fluorinated bixbyite In₂O₃(111) with 3.4 F/nm², top In atom (originally bonded to 3 O and 3 F) carrying 3 tfac (the surface has 3 F fewer; tfac = trifluoroacetylacetonate), simulation cell with a 1.78 nm² cross-section parallel to the surface
functional: r2SCAN+rVV10
remark: a state may be metastable
Bader net atomic charge (NAC) of In: 2.06 e
total ligand charge from Bader analysis: -2.16 e
In atom outward displacement: 3.10 Å
shortest surface bond of the In atom: 2.09 Å
number of bonds still linking the In atom to the surface: 1